DFT results

Ca2O8Si3 [C2/m, #12] was studied in r2SCAN, where its mean atomic volume equals 10 Å^3/atom. Within r2SCAN+D4, Bi10Te3 [R-3m, #166] is found to have a mean atomic volume of 36 Å^3/atom. Within r2SCAN, SrPdP [P63/mmc] is found to have a mean atomic volume of 22 Å^3/atom. Within r2SCAN, Ca2In3Pd4 [Cmce, #64] is found to have a r2SCAN plasma frequency of 4.19 eV, a 300 K resistivity of 8-nm-wide square nanowires calculated with the r²SCAN functional of 38.9 uOhm cm, a Ziman resistivity ρ_e-ph at T = 77 K (r²SCAN) of 4.70 uOhm cm, a Drude momentum relaxation time at room temperature calculated with r²SCAN of 12.2 fs, a r2SCAN phonon-limited TCR at room temperature of 0.346 % per K and a maximum-to-minimum directional resistivity ratio from the r²SCAN functional of 1.26.